crystal	symmetry	case	method	remark	result
thermal atomic layer deposition of rhodium on Rh(111) by sequential exposure to Rh(EtCp)(CO)2, HI and H2	-	doses: 10 Pa for 2 s then 100 Pa for 10 s then 100 Pa for 10 s, with 5 s purges	a mean-field microkinetic model on optB88-vdW//rev-vdW-DF2 (worse than guessing on published processes)	this model missed its lab check; the model has no sink for the precursor's carbon, so any that stays limits growth; self-limited growth	net growth per cycle of rhodium at a deposition temperature of 100 °C 0.26 atoms/nm²; net growth per cycle of rhodium at a deposition temperature of 400 °C 22 atoms/nm²
Al0.67Sc0.33N (wurtzite), La content 16.7% of cation sites	-	film orientation (0001), +3% biaxial strain, Al24Sc16La8N48 simulation cell, one quasi-random structure	r2SCAN+rVV10	-	average Z*_Born(Al) for directions perpendicular to c 2.69 e; mean Z*33 of Al (3 ∥ c) 2.74 e; average Z*_Born(Sc) for directions perpendicular to c 3.04 e; mean Z*33 of Sc (3 ∥ c) 3.48 e; average Z*_Born(La) for directions perpendicular to c 3.85 e; mean Z*33 of La (3 ∥ c) 3.92 e
SiClI3_ad → SiI3_ad + Cl_ad on TiSi2(021) (C49 phase, Si termination, axes b > c > a)	-	-	harmonic transition-state theory on RPBE//rev-vdW-DF2	the path may rise further; only an estimate, as no saddle converged; further bonds break past the saddle	log10 of the reactive uptake coefficient per gas-surface collision at T = 300 °C -11.9
indium(III) phosphide	-	phosphorus self-interstitial (P_i), lowest-energy structure taken separately for each charge	DFT-HSE06	-	change in charged-state formation energy at EF = VBM, q = -1, hydrostatic ΔV/V = -1.5% 150 meV; formation energy shift for q = -1 at EF = EV under -2% in-plane biaxial strain on (001), energetically preferred orientation -67 meV; formation energy shift for q = -1 at EF = EV under +2% in-plane biaxial strain on (001), energetically preferred orientation -463 meV; strain-induced shift in formation energy for the lowest-energy defect orientation, uniaxial stress along [110], -1% strain, q = -1, EF = E_VBM -46 meV; strain-induced shift in formation energy for the lowest-energy defect orientation, uniaxial stress along [110], +1% strain, q = -1, EF = E_VBM -114 meV
orthorhombic Ca2MgPd2	Immm	-	RPBE	not checked against measurements	G/A (ballistic) across (111) 0.528 ×10¹⁵ S/m²; average Sharvin conductance per unit area over all plane orientations 0.502 ×10¹⁵ S/m²
clean tungsten (110) surface	-	reaction HfCp2Cl2 → C10H9Cl2Hf* + H* (by C-H scission; HfCp2Cl2 = dichlorobis(cyclopentadienyl)hafnium) at a full inhibitor layer of acetic acid (bound by AcOH → C2H3O2* + ½ H2; 7.4 per nm²), less one molecule per cell,, supercell area 1.48 nm², p_gas = 10 Pa	transition-state theory on optB88-vdW//r2SCAN+rVV10	not checked against measurements; from a constrained structure, not a true saddle; with estimated vibrations	base-10 logarithm of the unimolecular rate constant from the adsorbed state in s⁻¹ at 250 °C -29.8
silicon	-	substitutional iron (Fe_Si), charge q = 0, electron spin 2, symmetry ≈ Cs	DFT-HSE06	-	integrated spin density summed over all Fe sites 3.62 electrons; integrated spin density summed over all Si sites 0.38 electrons
single gas-phase pair of neutral Li and Lu atoms	-	lowest-energy electronic solution found, classical scattering integral over the repulsive part of the pair potential, energy as ECM	scalar-relativistic LDA	not checked against measurements	momentum-transfer cross section at 100 eV 2.10 Å²; momentum-transfer cross section at 300 eV 1.11 Å²; momentum-transfer cross section at 1000 eV 0.501 Å²; momentum-transfer cross section at 3000 eV 0.213 Å²
gas-phase dissociative electron attachment e⁻ + Co(EtCp)H → Co(EtCp)⁻ + H	-	-	B2GP-PLYP-D3(BJ)//ωB97X-D3(BJ)	not checked against measurements	thermochemical threshold at 0 K 1.88 eV
shorted PbTiO3 FeCAP (P4mm phase, (001) orientation) with IrO2-terminated SrIrO3(001) on both sides	-	17-cation-layer film, PbO termination, SrIrO3 (cubic perovskite) strained to the film lattice, abrupt monodomain model	TASK on r2SCAN+rVV10 geometries	the same calculation in r2SCAN+rVV10 missed its lab check; a band edge is near the Fermi level in r2SCAN+rVV10, so carriers may spill into the film; includes any change in the interface's bonding	Φn(P away from electrode) − Φn(P toward electrode) 1.24 eV
wurtzite AlN with Ca on 2.08% of the cation sites and O on 2.08% of the anion sites	-	stress-free, one quasi-random Al47CaN47O cell, single domain	DFT-r2SCAN	not checked against measurements	piezoelectric stress constant e33 1.50 C m⁻²; piezoelectric stress constant e31 -0.59 C m⁻²; piezoelectric stress constant e15 -0.31 C m⁻²; thin-film piezoelectric stress constant e31,f (clamped) -1.02 C m⁻²
interstitial H near the interface of Al2O3 on GaN(0001)	-	5.1 Å into the amorphous Al2O3 from interface 1, the Ga face, (0001), of GaN against Al2O3, bonded to 1 O at charge +1, bonded to 1 Al at charge -1, Fermi level at the VBM of GaN, against H2 molecules	DFT-HSE06	one site in one model; not checked against measurements	formation energy of the -1 charge state 3.50 eV
amorphous indium gallium zinc oxide with an atomic ratio of In:Ga:Zn = 3:2:1	-	metal atom (of those within 4 Å) whose 1s level changes most at interstitial H (charge +1)	HSE06 on r2SCAN geometries	such values missed their lab check, which had only other elements; a learned potential made the glass; some sites include a lasting rearrangement of the glass	mean absolute ¹¹⁵In NQCC (C_Q) for 4 sites occupied by In 293 MHz; ¹¹⁵In nuclear quadrupole coupling constant C_Q (absolute value, minimum over 4 indium sites) 112 MHz; max. absolute ¹¹⁵In QCC (C_Q, 4 In sites) 383 MHz; standard deviation (1σ) of the magnitude of the ¹¹⁵In quadrupolar coupling constant C_Q over 4 In sites 125 MHz
amorphous In2O3	-	O atom (bonded to 3 In at 2.06 to 2.15 Å), defect-free, melt-quenched sample 1	LAK on r2SCAN geometries	such values missed their lab check; a learned potential made the glass	¹⁷O QCC (C_Q) 4.67 MHz
elementary step CH3CH2CHCH2* + * → CH3CHCHCH2* + H* on Ir(211)	-	-	rev-vdW-DF2	this method missed its lab check	activation energy (Ea) relative to the adsorbed reactant state 0.12 eV; Ea,app (from the gas-phase reactant) -2.00 eV
the reaction CNH* → NH* + C* on Mo/N-terminated β-Mo2N(001)	-	-	r2SCAN+rVV10//rev-vdW-DF2	not checked against measurements; the program warned about an electronic state	reaction energy for separately adsorbed reactants and products -1.12 eV
CH2NH adsorbed on Al/Ir-terminated IrAl(110)	-	-	r2SCAN+rVV10//rev-vdW-DF2	the same calculation in rev-vdW-DF2 missed its lab check on binding energies	harmonic free energy of adsorption at 10 Pa and 200 °C -0.49 eV; harmonic free energy of adsorption at 10 Pa and 300 °C -0.21 eV; harmonic free energy of adsorption at 10 Pa and 400 °C 0.06 eV
aqueous conversion of [Zn(C2H7O7P2)(H2O)4]⁺ (octahedral, singlet, ligand bound by 2 phosphoryl O, protonated at alcohol O and phosphoryl O ×3) to [Zn(C2H7O7P2)(H2O)4]⁺ (octahedral, singlet, ligand bound by 1 alcohol OH and 1 phosphoryl O, protonated at coordinated alcohol O and phosphoryl O ×3)	-	ligand, in any protonation state: 1-hydroxyethane-1,1-diphosphonate	ωB97M-V/SMD//B3LYP-D4 with no outer waters	not checked against measurements	standard Gibbs free energy change at 25 °C 0.1 kJ/mol
hexagonal ruthenium metal	P63/mmc	Mo impurity on the (0001) surface, Mo as a ledge adatom at the close-packed B ledge (triangular riser), line density 1/(8.1 Å), unreconstructed (01-19) vicinal face, terraces of mean width 10.5 Å bounded alternately by A and B ledges	DFT-PBEsol	converged only to about 0.04 eV	ΔΦ relative to the clean surface -0.12 eV
orthorhombic CuPtAsS2	Cmc21	at the r2SCAN equilibrium geometry, lattice constants ordered a < c < b	r2SCAN + SOC + Boltzmann transport with a constant mean free path	not checked against measurements; its Fermi surface is small, so slight doping could change this greatly; it has a gap, or nearly one, in some functional, so may be no metal	transverse orbital magnetoresistance Δρ/ρ at Bλ = 100 T nm (averaged over three axes) 3.2 %; transverse orbital magnetoresistance Δρ/ρ at Bλ = 1000 T nm (averaged over three axes) 220 %; three-axis-averaged longitudinal orbital magnetoresistance at Bλ = 100 T·nm 0.072 %; three-axis-averaged longitudinal orbital magnetoresistance at Bλ = 1000 T·nm 0.91 %
m-hafnium dioxide	-	carbon-silicon pair (C_O–Si_Hf), charge +1, spin 1/2, on the O site with 4 Hf at a mean 2.20 Å, about C1 symmetry, nucleus: Si with 3 O at 1.64 to 1.67 Å and 1 C at 1.85 Å, part of the defect, 1.85 Å from the atom with the most spin	r2SCAN on HSE06 geometries	this charge is never the stable one; the isotropic part lacks core polarization	isotropic HFCC of ²⁹Si 42.8 MHz; axial spin-dipolar term b of the ²⁹Si A-tensor (A∥ = a_iso + 2b) -3.35 MHz
free-standing 2H-WSe2 monolayer with an adsorbed Mg atom	-	-	r2SCAN+rVV10	-	stable defect charge q (EF = midgap) 0.00 e
SiF adlayer on the Si-terminated NbSi2 (10-12) facet	-	in-plane cell area 1.53 nm²	rev-vdW-DF2	the surface itself rearranges; at best metastable in rev-vdW-DF2; lies above a mixture of thinner and denser layers in rev-vdW-DF2	work function at an adsorbate density of 12.4 nm⁻² 6.47 eV; adsorbate Bader charge, averaged over the adlayer, at 12.4 adsorbates/nm² -0.07 e
clean molybdenum (110) surface	-	MoO2Br2 adsorbed on a full inhibitor layer of acetic acid (bound by AcOH → C2H3O* + O* + ½ H2; 3.9 per nm²), less one molecule per cell,, A = 1.54 nm² per cell	r2SCAN+rVV10	not checked against measurements	molecular adsorption energy (negative if bound) -3.12 eV
B2 MgAg	Pm-3m	-	r2SCAN + SOC	not checked against measurements	ρ₀ × λ, isotropic constant electron mean free path 9.28 ×10⁻¹⁶ Ω m²
Sn-substituted anatase TiO2 (1 Sn on Ti sites per 8 formula units)	-	(101) film at +2% biaxial strain, space group Cm, the ideal anatase cell's axes, single domain at 0 K and fixed strain	DFT (LDA)	the same calculation in r2SCAN+rVV10 missed its lab check	cross-plane relative permittivity εr from the D–E chord between ±1 MV/cm 38.0; induced polarization along the film normal at E = 1 MV/cm (stiffer bias polarity) 3.26 μC/cm²; energy stored per unit volume at a through-thickness field of 1 MV/cm of the stiffer polarity 1.62 J/cm³
wurtzite-structure AlN containing 8.33 at.% calcium and 8.33 at.% silicon relative to total cations	-	(0001)-oriented film at 0% biaxial strain, single Al40Ca4Si4N48 special quasirandom structure, monodomain	DFT (LDA)	the same calculation in r2SCAN+rVV10 missed its lab check	piezoelectric modulus d33,f of a laterally clamped film along the surface normal 5.19 pm/V
the reaction Al(Cp)* → Al* + (Cp)* on Al-terminated θ-CuAl2(001)	-	-	RPBE//rev-vdW-DF2	no saddle was found on the path	maximum energy along the proposed reaction path, relative to the adsorbed reactant 0.98 eV; peak energy of the proposed reaction pathway with respect to the gaseous reactant 0.13 eV
dissociative ionization of gaseous Te(CF3)Cl into Te(CF3) + Cl⁺ + 2 e⁻ by electron impact	-	-	ωB97M-V//ωB97X-D3(BJ)	not checked against measurements	thermochemical threshold at 0 K 15.53 eV
gas-phase reaction InMe2(nPr) → InMe2 + nPr	-	-	a collision-limit estimate on r2SCAN-D4//PBE0-D3(BJ)	not checked against measurements	log10 of an upper bound on the high-pressure rate constant in s⁻¹ at 200 °C -4.7; log10 of an upper bound on the high-pressure rate constant in s⁻¹ at 300 °C -0.5; log10 of an upper bound on the high-pressure rate constant in s⁻¹ at 400 °C 2.5
4H-silicon carbide	-	platinum on the silicon site (Pt_Si), h configuration on the Si sublattice, M(q = -1) = 3 μ_B, M(q = -2) = 2 μ_B	DFT-r2SCAN	this method missed its lab check	(−/2−) CTL above the VBM 2.32 eV; (−/2−) CTL below the CBM 0.29 eV
β-Si3N4(0001) with 6.0 Cl and 6.0 NH per nm²	-	reaction Mo(CO)6 → Mo(CO)5* + CO, 1.50 nm² cell	r2SCAN+rVV10	-	qB(reacting Cl, TS) from Bader charge analysis -0.80 e; qB(reacting Mo, TS) from Bader charge analysis 1.39 e; qB(reacting C, TS) from Bader charge analysis 1.16 e